According to RPBE//rev-vdW-DF2, loss of H from cyclo[C(C(C)(CH2))CCHC(CH3)(O)CHCH]* to the surface, giving cyclo[C(C(C)(CH2))CCC(CH3)(O)CHCH]* + H*, on Ru(10-11) has an activation barrier relative to the adsorbed reactant of 0.62 eV.
At the RPBE//rev-vdW-DF2 level, the reaction ring-C6* → chain-C6* on Rh(111) (chain-C6: a chain of bare carbon atoms, ring-C6: a ring of bare carbon atoms) shows an activation barrier relative to the adsorbed reactant of 1.17 eV.
At the r²SCAN+rVV10//rev-vdW-DF2 level, CH3CO* dissociation to CH2CO* + H* at the (110) surface of molybdenum (remark: the same calculation in rev-vdW-DF2 missed its lab check) shows an activation barrier relative to the adsorbed reactant of 0.43 eV.